Relaxed structures from a DFT study of W(NtBu)2(NMe2)2 adsorbed on bare TiN(111), ending in Ti

They can include metastable forms and reference structures, such as a clean host or a free molecule. Learned potentials proposed many of the starting structures, and made any amorphous part.

A slab (C12H30N61O19Ti76W, net moment 4.5 μB), relaxed in vdW-DF2 with the first 76 atoms held:
199
Lattice="13.3432 0 0 -6.6716 11.5556 0 0 0 32.7936" pbc="T T F"
O 1.756 0.203 5.124
O 7.023 0.811 5.124
O 12.289 1.419 5.124
O 4.214 2.027 5.124
O 9.48 2.636 5.124
O 1.405 3.243 5.124
O 6.671 3.852 5.124
O -1.405 4.46 5.124
O 3.862 5.069 5.124
O 9.13 5.676 5.124
O 1.054 6.285 5.124
O 6.321 6.893 5.124
O -1.756 7.5 5.124
O 3.511 8.109 5.124
O -4.564 8.717 5.124
O 0.702 9.326 5.124
O 5.97 9.933 5.124
O -2.107 10.542 5.124
O 3.16 11.15 5.124
Ti 3.511 0.406 6.098
Ti 8.778 1.014 6.098
Ti 0.702 1.622 6.098
Ti 5.97 2.23 6.098
Ti 11.236 2.838 6.098
Ti 3.16 3.446 6.098
Ti 8.427 4.055 6.098
Ti 0.351 4.663 6.098
Ti 5.618 5.271 6.098
Ti -2.457 5.879 6.098
Ti 2.809 6.487 6.098
Ti 8.076 7.096 6.098
Ti 0 7.703 6.098
Ti 5.267 8.312 6.098
Ti -2.809 8.92 6.098
Ti 2.458 9.529 6.098
Ti -5.618 10.136 6.098
Ti -0.352 10.745 6.098
Ti 4.916 11.353 6.098
N 0 0 7.348
N 5.268 0.609 7.348
N 10.534 1.216 7.348
N 2.458 1.824 7.348
N 7.725 2.433 7.348
N -0.352 3.041 7.348
N 4.916 3.649 7.348
N 10.183 4.257 7.348
N 2.107 4.866 7.348
N 7.373 5.473 7.348
N -0.702 6.082 7.348
N 4.564 6.69 7.348
N -3.511 7.299 7.348
N 1.756 7.906 7.348
N 7.023 8.515 7.348
N -1.054 9.123 7.348
N 4.214 9.73 7.348
N -3.862 10.339 7.348
N 1.405 10.947 7.348
Ti 1.756 0.203 8.597
Ti 7.023 0.811 8.597
Ti 12.289 1.419 8.597
Ti 4.214 2.027 8.597
Ti 9.48 2.636 8.597
Ti 1.405 3.243 8.597
Ti 6.671 3.852 8.597
Ti -1.405 4.46 8.597
Ti 3.862 5.069 8.597
Ti 9.13 5.676 8.597
Ti 1.054 6.285 8.597
Ti 6.321 6.893 8.597
Ti -1.756 7.5 8.597
Ti 3.511 8.109 8.597
Ti -4.564 8.717 8.597
Ti 0.702 9.326 8.597
Ti 5.97 9.933 8.597
Ti -2.107 10.542 8.597
Ti 3.16 11.15 8.597
N 3.51 0.408 9.854
N 8.784 1.018 9.85
N 0.704 1.627 9.864
N 5.966 2.237 9.854
N 11.237 2.843 9.867
N 3.156 3.453 9.866
N 8.427 4.06 9.855
N 0.354 4.66 9.861
N 5.607 5.275 9.863
N -2.459 5.873 9.862
N 2.805 6.487 9.871
N 8.08 7.094 9.854
N 0.007 7.7 9.859
N 5.263 8.306 9.864
N -2.803 8.912 9.86
N 2.461 9.524 9.863
N -5.618 10.136 9.853
N -0.348 10.747 9.851
N 4.916 11.354 9.858
Ti 5.267 0.605 11.106
Ti 10.539 1.232 11.122
Ti 2.473 1.84 11.14
Ti 7.726 2.443 11.114
Ti -0.35 3.037 11.134
Ti 4.908 3.632 11.134
Ti 2.113 4.87 11.143
Ti 7.35 5.483 11.102
Ti -0.73 6.074 11.104
Ti 1.784 7.916 11.145
Ti 7.026 8.508 11.119
Ti -1.037 9.134 11.107
Ti 4.219 9.738 11.125
Ti -3.855 10.336 11.117
Ti 1.415 10.945 11.124
Ti -6.664 11.554 11.12
Ti 10.174 4.272 11.163
Ti 4.534 6.693 11.158
Ti -3.502 7.273 11.152
N 1.056 6.256 12.325
N 1.76 0.206 12.373
N 7.023 0.82 12.366
N 12.289 1.422 12.38
N 4.209 2.038 12.41
N 9.482 2.645 12.388
N 1.412 3.229 12.398
N 6.663 3.86 12.368
N -1.43 4.449 12.395
N 3.851 5.081 12.422
N 9.145 5.678 12.418
N 6.322 6.897 12.379
N -1.766 7.486 12.388
N -4.551 8.713 12.38
N 0.72 9.352 12.392
N 5.976 9.931 12.38
N -2.107 10.54 12.372
N 3.166 11.155 12.375
N 3.51 8.113 12.458
Ti 0.021 7.633 13.437
Ti 3.515 0.403 13.482
Ti 8.772 1.016 13.49
Ti 0.686 1.588 13.518
Ti 5.973 2.235 13.488
Ti 8.402 4.066 13.482
Ti 5.64 5.291 13.487
Ti 8.101 7.088 13.506
Ti 5.302 8.307 13.496
Ti -2.803 8.918 13.5
Ti 2.461 9.559 13.545
Ti -5.609 10.135 13.514
Ti -0.365 10.782 13.482
Ti 4.922 11.352 13.5
Ti 11.23 2.809 13.558
Ti 3.085 3.56 13.592
Ti 0.334 4.649 13.563
Ti -2.304 5.865 13.735
Ti 2.699 6.5 13.771
N 1.805 4.739 15.151
H 3.801 2.659 15.453
H 10.081 3.16 15.453
N -1.361 5.212 15.517
H 1.403 9.308 15.514
H 1.517 1.897 15.598
H 3.223 9.537 15.594
W 0.34 6.392 15.678
N 2.52 7.503 15.817
H 9.287 5.515 15.998
C 2.34 8.953 15.981
H 11.616 2.508 16.144
H -2.232 8.354 16.065
H 0.18 2.888 16.275
C 10.759 3.16 16.335
C 3.605 3.321 16.325
H 4.344 4.12 16.324
C 1.216 2.602 16.4
C 2.151 3.842 16.392
H 4.551 7.81 16.43
H 4.014 6.141 16.518
C -2.17 4.602 16.684
C 3.693 7.166 16.674
H -1.3 9.695 16.767
C 9.891 5.45 16.909
C -1.594 8.643 16.904
N -0.423 7.76 16.991
H 2.269 9.274 17.028
H 10.167 2.69 17.126
H 3.812 2.663 17.176
H -3.201 6.465 17.216
H 1.318 2.026 17.325
H 9.268 4.996 17.687
H 3.467 7.317 17.742
C 2.028 4.549 17.776
H -2.204 8.584 17.819
H 1.103 5.109 17.879
H -0.589 3.867 18.036
C -1.433 4.551 18.049
H 2.858 5.223 17.958
C 0.238 7.961 18.296
H -1.092 5.54 18.352
H 1.159 7.383 18.37
H 0.486 9.02 18.456
H 2.042 3.793 18.566
H -2.13 4.191 18.811
H -0.42 7.656 19.123

A slab (C12H30N61O19Ti76W), relaxed in rev-vdW-DF2 with the first 76 atoms held:
199
Lattice="13.0385 0 0 -6.5193 11.2917 0 0 0 32.0448" pbc="T T F"
O 1.715 0.198 5.007
O 6.863 0.792 5.007
O 12.009 1.387 5.007
O 4.118 1.981 5.007
O 9.264 2.576 5.007
O 1.373 3.169 5.007
O 6.519 3.764 5.007
O -1.373 4.358 5.007
O 3.774 4.953 5.007
O 8.921 5.547 5.007
O 1.029 6.142 5.007
O 6.177 6.735 5.007
O -1.715 7.329 5.007
O 3.431 7.924 5.007
O -4.46 8.518 5.007
O 0.686 9.113 5.007
O 5.833 9.707 5.007
O -2.059 10.301 5.007
O 3.088 10.895 5.007
Ti 3.431 0.397 5.958
Ti 8.578 0.99 5.958
Ti 0.686 1.585 5.958
Ti 5.833 2.179 5.958
Ti 10.979 2.773 5.958
Ti 3.088 3.368 5.958
Ti 8.234 3.962 5.958
Ti 0.344 4.556 5.958
Ti 5.49 5.15 5.958
Ti -2.401 5.745 5.958
Ti 2.745 6.339 5.958
Ti 7.892 6.934 5.958
Ti 0 7.527 5.958
Ti 5.147 8.122 5.958
Ti -2.745 8.716 5.958
Ti 2.401 9.311 5.958
Ti -5.49 9.905 5.958
Ti -0.344 10.5 5.958
Ti 4.804 11.094 5.958
N 0 0 7.18
N 5.147 0.595 7.18
N 10.293 1.189 7.18
N 2.401 1.782 7.18
N 7.549 2.377 7.18
N -0.344 2.971 7.18
N 4.804 3.566 7.18
N 9.951 4.16 7.18
N 2.059 4.755 7.18
N 7.205 5.348 7.18
N -0.686 5.943 7.18
N 4.46 6.537 7.18
N -3.431 7.132 7.18
N 1.715 7.726 7.18
N 6.863 8.321 7.18
N -1.029 8.915 7.18
N 4.118 9.508 7.18
N -3.774 10.103 7.18
N 1.373 10.697 7.18
Ti 1.715 0.198 8.401
Ti 6.863 0.792 8.401
Ti 12.009 1.387 8.401
Ti 4.118 1.981 8.401
Ti 9.264 2.576 8.401
Ti 1.373 3.169 8.401
Ti 6.519 3.764 8.401
Ti -1.373 4.358 8.401
Ti 3.774 4.953 8.401
Ti 8.921 5.547 8.401
Ti 1.029 6.142 8.401
Ti 6.177 6.735 8.401
Ti -1.715 7.329 8.401
Ti 3.431 7.924 8.401
Ti -4.46 8.518 8.401
Ti 0.686 9.113 8.401
Ti 5.833 9.707 8.401
Ti -2.059 10.301 8.401
Ti 3.088 10.895 8.401
N 3.435 0.399 9.64
N 8.576 0.989 9.644
N 0.69 1.583 9.634
N 5.834 2.179 9.646
N 10.976 2.772 9.634
N 3.095 3.367 9.636
N 8.239 3.963 9.638
N 0.348 4.56 9.637
N 5.492 5.155 9.638
N -2.4 5.747 9.642
N 2.744 6.341 9.644
N 7.895 6.937 9.633
N 0.003 7.531 9.644
N 5.137 8.124 9.641
N -2.745 8.715 9.641
N 2.396 9.308 9.646
N -5.488 9.91 9.633
N -0.345 10.498 9.643
N 4.794 11.089 9.644
Ti 5.136 0.595 10.885
Ti 10.283 1.206 10.886
Ti 2.417 1.789 10.879
Ti 7.564 2.383 10.884
Ti -0.345 2.972 10.86
Ti 4.812 3.581 10.87
Ti 9.955 4.164 10.876
Ti 2.082 4.748 10.878
Ti 7.216 5.352 10.87
Ti -0.683 5.939 10.874
Ti 4.444 6.523 10.881
Ti -3.432 7.128 10.874
Ti 1.723 7.722 10.884
Ti 6.853 8.333 10.852
Ti -1.045 8.901 10.885
Ti 4.099 9.505 10.887
Ti -3.766 10.112 10.865
Ti 1.375 10.704 10.877
Ti 6.505 11.287 10.865
N 6.188 6.753 12.035
N -4.462 8.528 12.045
N 1.713 0.211 12.08
N 6.857 0.815 12.094
N 12.001 1.376 12.094
N 4.112 1.968 12.112
N 1.375 3.167 12.092
N 6.522 3.77 12.108
N -1.374 4.362 12.105
N 8.924 5.564 12.124
N 1.038 6.115 12.091
N -1.717 7.325 12.127
N 3.44 7.935 12.125
N 0.692 9.112 12.062
N 5.812 9.702 12.086
N -2.07 10.293 12.125
N 3.094 10.878 12.123
N 9.26 2.572 12.158
N 3.786 4.956 12.165
Ti 0.67 1.59 13.185
Ti 5.797 2.195 13.185
Ti 11.003 2.773 13.185
Ti 3.095 3.337 13.19
Ti 8.233 3.993 13.188
Ti 0.335 4.528 13.183
Ti 5.55 5.212 13.204
Ti -2.399 5.757 13.204
Ti 5.184 8.117 13.198
Ti -5.483 9.898 13.206
Ti -0.301 10.472 13.223
Ti 4.824 11.069 13.201
Ti 3.385 0.301 13.282
Ti 8.536 0.885 13.261
Ti 2.693 6.417 13.251
Ti 7.909 7 13.257
Ti 0.023 7.566 13.259
Ti -2.785 8.729 13.285
Ti 2.35 9.286 13.35
H 6.155 6.772 14.397
N -3.787 10.002 14.672
H 7.929 2.217 14.837
H 2.572 4.944 14.785
N 1.601 7.542 14.82
N 1.184 10.715 14.774
C -4.595 8.803 14.865
H 7.276 9.094 14.936
H 9.644 1.4 15.02
H 3.995 6.197 15.014
W 0.228 8.954 15.342
C 8.641 1.619 15.516
C 3.118 5.673 15.491
H 3.458 0.507 15.578
H 0.396 5.295 15.809
H -4.472 8.333 15.848
H 5.997 1.267 15.908
H -2.483 7.289 15.869
C -3.534 10.824 15.862
C 7.963 0.332 15.978
C 2.084 6.674 16.001
H 8.88 2.314 16.33
H 3.54 5.03 16.272
H -4.478 11.063 16.378
H -2.822 10.317 16.534
H 3.324 10.655 16.459
C 6.63 0.717 16.63
C 0.936 5.855 16.596
H 3.527 8.173 16.633
N -1.011 8.461 16.833
C -2.169 7.577 16.882
H -0.459 11.119 16.942
C 2.4 10.965 16.974
H 0.205 6.501 17.092
C 2.756 7.525 17.078
H 1.33 5.127 17.323
H -1.931 6.649 17.44
H -3.014 8.059 17.415
H 1.951 10.078 17.436
H 6.795 1.358 17.511
H 2.017 8.147 17.601
H 9.177 0.378 17.779
H 3.228 6.875 17.831
C -0.665 8.832 18.205
H 0.216 9.485 18.247
H -1.503 9.371 18.691
H -0.454 7.934 18.82

A slab (C12H30N61O19Ti76W), relaxed in vdW-DF2 with the first 76 atoms held:
199
Lattice="13.3432 0 0 -6.6716 11.5556 0 0 0 32.7936" pbc="T T F"
O 1.756 0.203 5.124
O 7.023 0.811 5.124
O 12.289 1.419 5.124
O 4.214 2.027 5.124
O 9.48 2.636 5.124
O 1.405 3.243 5.124
O 6.671 3.852 5.124
O -1.405 4.46 5.124
O 3.862 5.069 5.124
O 9.13 5.676 5.124
O 1.054 6.285 5.124
O 6.321 6.893 5.124
O -1.756 7.5 5.124
O 3.511 8.109 5.124
O -4.564 8.717 5.124
O 0.702 9.326 5.124
O 5.97 9.933 5.124
O -2.107 10.542 5.124
O 3.16 11.15 5.124
Ti 3.511 0.406 6.098
Ti 8.778 1.014 6.098
Ti 0.702 1.622 6.098
Ti 5.97 2.23 6.098
Ti 11.236 2.838 6.098
Ti 3.16 3.446 6.098
Ti 8.427 4.055 6.098
Ti 0.351 4.663 6.098
Ti 5.618 5.271 6.098
Ti -2.457 5.879 6.098
Ti 2.809 6.487 6.098
Ti 8.076 7.096 6.098
Ti 0 7.703 6.098
Ti 5.267 8.312 6.098
Ti -2.809 8.92 6.098
Ti 2.458 9.529 6.098
Ti -5.618 10.136 6.098
Ti -0.352 10.745 6.098
Ti 4.916 11.353 6.098
N 0 0 7.348
N 5.268 0.609 7.348
N 10.534 1.216 7.348
N 2.458 1.824 7.348
N 7.725 2.433 7.348
N -0.352 3.041 7.348
N 4.916 3.649 7.348
N 10.183 4.257 7.348
N 2.107 4.866 7.348
N 7.373 5.473 7.348
N -0.702 6.082 7.348
N 4.564 6.69 7.348
N -3.511 7.299 7.348
N 1.756 7.906 7.348
N 7.023 8.515 7.348
N -1.054 9.123 7.348
N 4.214 9.73 7.348
N -3.862 10.339 7.348
N 1.405 10.947 7.348
Ti 1.756 0.203 8.597
Ti 7.023 0.811 8.597
Ti 12.289 1.419 8.597
Ti 4.214 2.027 8.597
Ti 9.48 2.636 8.597
Ti 1.405 3.243 8.597
Ti 6.671 3.852 8.597
Ti -1.405 4.46 8.597
Ti 3.862 5.069 8.597
Ti 9.13 5.676 8.597
Ti 1.054 6.285 8.597
Ti 6.321 6.893 8.597
Ti -1.756 7.5 8.597
Ti 3.511 8.109 8.597
Ti -4.564 8.717 8.597
Ti 0.702 9.326 8.597
Ti 5.97 9.933 8.597
Ti -2.107 10.542 8.597
Ti 3.16 11.15 8.597
N 3.516 0.404 9.861
N 8.777 1.008 9.87
N 0.703 1.617 9.852
N 5.974 2.23 9.862
N 11.233 2.835 9.855
N 3.161 3.445 9.853
N 8.431 4.056 9.856
N 0.353 4.668 9.858
N 5.617 5.276 9.856
N -2.455 5.883 9.865
N 2.805 6.494 9.867
N 8.08 7.103 9.857
N 0.002 7.708 9.864
N 5.257 8.316 9.864
N -2.808 8.921 9.867
N 2.454 9.527 9.87
N -5.616 10.137 9.859
N -0.348 10.744 9.863
N 4.906 11.347 9.867
Ti 5.265 0.599 11.13
Ti 10.521 1.235 11.144
Ti 2.461 1.825 11.119
Ti 7.746 2.434 11.139
Ti -0.353 3.039 11.107
Ti 4.922 3.655 11.106
Ti 10.194 4.258 11.116
Ti 2.131 4.867 11.129
Ti 7.384 5.477 11.113
Ti -0.704 6.083 11.13
Ti 4.538 6.674 11.139
Ti -3.517 7.306 11.137
Ti 1.768 7.907 11.142
Ti 7.017 8.525 11.118
Ti -1.064 9.118 11.134
Ti 4.194 9.726 11.142
Ti -3.863 10.345 11.133
Ti 1.414 10.954 11.141
Ti 6.664 11.539 11.124
N 6.321 6.903 12.295
N 0.71 9.333 12.343
N 1.769 0.214 12.388
N 7.026 0.838 12.385
N 12.282 1.41 12.378
N 4.208 2.029 12.369
N 9.476 2.634 12.439
N 1.404 3.244 12.369
N 6.675 3.86 12.374
N -1.408 4.468 12.383
N 3.866 5.07 12.433
N 9.13 5.697 12.389
N 1.065 6.253 12.379
N -1.757 7.49 12.394
N 3.511 8.109 12.422
N -4.551 8.716 12.384
N 5.943 9.921 12.392
N -2.118 10.548 12.413
N 3.158 11.139 12.414
Ti 3.51 0.428 13.524
Ti 0.687 1.622 13.489
Ti 5.932 2.269 13.477
Ti 11.254 2.845 13.489
Ti 3.156 3.435 13.488
Ti 8.43 4.101 13.482
Ti 0.337 4.627 13.494
Ti 5.664 5.32 13.495
Ti -2.478 5.886 13.507
Ti 5.277 8.294 13.504
Ti -5.607 10.106 13.522
Ti -0.315 10.726 13.544
Ti 4.928 11.325 13.5
Ti 8.732 0.909 13.594
Ti 2.725 6.567 13.588
Ti 8.005 7.13 13.599
Ti 0.02 7.746 13.565
Ti -2.753 8.955 13.572
Ti 2.416 9.506 13.69
H 6.2 6.851 14.695
N -4.082 9.805 15.098
N 1.625 7.684 15.214
N 1.142 10.932 15.172
H 8.16 2.174 15.315
H 3.226 5.345 15.299
C 8.183 8.837 15.321
H 9.777 1.353 15.614
H 8.563 7.812 15.566
W 0.166 9.104 15.691
H 3.427 0.053 15.921
C 8.772 1.566 16.03
H 4.23 6.694 15.988
H 0.806 5.099 16.068
H -2.508 7.288 16.099
H 7.493 9.121 16.123
C 3.369 6.047 16.155
C -3.801 10.712 16.243
H 6.085 1.27 16.325
C 8.037 0.277 16.43
C 2.085 6.839 16.468
H -4.731 11.057 16.706
H 8.935 2.239 16.874
C 0.986 5.827 16.868
C 6.672 0.685 17.041
H 3.613 5.366 16.975
H -3.178 10.216 16.993
H 3.187 10.796 17.029
H 0.047 6.324 17.095
C -2.283 7.592 17.12
N -1.14 8.53 17.144
H -0.6 11.372 17.316
H 3.194 8.469 17.401
C 2.257 11.143 17.486
H -3.181 8.046 17.561
H 1.307 5.259 17.747
H -2.055 6.689 17.705
C 2.439 7.732 17.677
H 6.826 1.294 17.937
H 1.761 10.297 17.952
H 1.566 8.239 18.082
H 9.177 0.298 18.279
H 2.848 7.109 18.478
C -0.934 8.947 18.552
H -0.108 9.648 18.654
H -1.836 9.435 18.948
H -0.724 8.077 19.191
